Simulation summary

Calculations on a two-dimensional crystal of GeSb2Te4 (space group R3m) (1L nanosheet) with r²SCAN (remark: doubtful) yield an electron affinity of 4.69 eV.
With HSE, we obtain for an I substitutional on Se (I_Se) (site 1 of 3) in a sheet of Sb2Se3 (x_I = 16.7%) (remark: doubtful) an electron affinity of 4.08 eV.
Calculations on a two-dimensional crystal of GeP (space group C2/m) (1L nanosheet) with PBE+D3(BJ) yield an electron affinity of 3.96 eV.
With r²SCAN, we obtain for the (11-20) Cd4SSeTe2 surface (space group R3m) (slab thickness = 8.8 Å) an electron affinity of 4.00 eV.